When a neutral niobium vacancy in trigonal VTa₄NbC₆ [P3m1] (48-atom cell) is calculated with LDA, the average DOS within approximately ±0.4 eV of the Fermi level is 0.331 states/eV per atom.
When a (112̄0) slab of trigonal Ta₄Al₂CN [P3̄m1] (4.5 Å film) is calculated with LDA, the calculated band gap is 0.00 eV.
We ran r2SCAN+SOC on a (110) slab of monoclinic Sc₈RuCu₂ [C2/m] (13.4 Å film) and found that its average DOS within approximately ±0.2 eV of the Fermi level is 0.901 states/eV per atom.
We ran HSE06 on zirconium substituting for strontium (next to 10 Ag and 8 Zn) in orthorhombic Sr₂Ag₅Zn₅ [Pmmm] (1 in 4) and found that its average DOS within approximately ±0.4 eV of the Fermi level is 0.415 states/eV per atom.
We ran MACE-MPA-0+D3(BJ) (machine-learned potential) on a freestanding sheet of monoclinic Mo₃S₅Te [Cm] (2 layers) and found that its cleavage energy Ecl is 0.51 J/m^2.
We ran HSE06 on triclinic Zr₁₃V₂Ni₁₂Al₃ [P1] (close pair) (remark: doubtful: it includes the strain energy of another functional's geometry) and found that its pair interaction energy (negative = attractive) is 0.725 eV.
When trigonal Cd₉Al₂Zn₁₃O₂₄ [P3] (far pair) is calculated with HSE06 (remark: doubtful: it includes the strain energy of another functional's geometry), the pair interaction energy (negative = attractive) is 0.981 eV.
We ran r2SCAN+SOC on tetragonal MgRhCu₂ [P4/mmm] and found that its average DOS within approximately ±0.4 eV of the Fermi level is 0.501 states/eV per atom.
We ran r2SCAN+SOC on niobium substituting for titanium (next to 6 Ge, 4 Si, 2 Ti and 2 W) in monoclinic Ti₃WGe₄Si₄ [P2] (1 in 6) (remark: doubtful: it includes the strain energy of another functional's geometry) and found that its ΔE_sub is 0.38 eV.
When the (100) surface of SrAu2Al2 [P4/nmm] (4.4 Å film) is calculated with N12 (remark: doubtful: it includes the strain energy of another functional's geometry), the specific surface energy is 0.99 J/m^2.
When a neutral phosphorus vacancy (next to 3 Ti and 3 V) in trigonal TiV₃C₂P₂ [P3m1] (32-atom cell, from the pure elements) is calculated with r²SCAN, the energy of formation is 2.48 eV.
We ran HSE06 on La2CuNiRu2Ge4 [C222] and found that its compression modulus is 116 GPa.
We ran PBEsol on hafnium substituting for titanium in cubic ScTiIrCo [F4̄3m] (1 in 8) and found that its unit cell dimension a is 6.189 Å, its mean dopant–neighbour distance over the 8 closest atoms is 2.723 Å and its relative change in volume per atom is 1.140 %.
We ran r2SCAN+SOC on In substituting for Mg (12-fold site) in Mg2Rh [P-62m] (1 in 18) and found that its average DOS within approximately ±0.4 eV of the Fermi level is 0.336 states/eV per atom.
When triclinic Tl₂Pb₂Se₃ [P1̄] is calculated with HSE06 (remark: doubtful), the calculated widest DOS gap near the Fermi level EF is 0.840 eV and the calculated energy gap between occupied and unoccupied states is 0.840 eV.
When FeZrF6 [Fm-3m] is calculated with r2SCAN+rVV10 (remark: doubtful: the run may have ended in a false, metastable or unconverged electronic or spin state), the average DOS within approximately ±0.4 eV of the Fermi level is 0.502 states/eV per atom and the spin polarization ratio near the Fermi energy is -100 %.